Simulation summary

Compound & System & Theory & Length of the shortest titanium–oxygen bond [Å] & Maximum bond distance r$_{max}$(Ti–O) [Å] & Length of the Ti-O bond to the adsorbed species [Å] \\
\hline
TiO$_{2}$(101) (anatase, clean surface) & surface Ti atom (bonded to 5 O, and to O of the adsorbate; 0.9 Å below the adsorbate-free surface's top heavy atom; one of 2 alike) beside intact adsorbed W(CO)6, surface coverage 0.86 nm⁻² & r²SCAN+rVV10 & 1.78 & 2.03 & 2.57 \\